Compound & Symmetry & Case & Theory & Remark & Total magnetization of the cell [μ_B] & Highest spin magnetic moment among all atomic sites [μ_B] \\
\hline
hexagonal ordered Sn1.5Si1.5N4 & P-6, No. 174 & Bi substitutional on Si, 1/6 substitution & mBJ & doubtful & 0.333 & 0.089 \\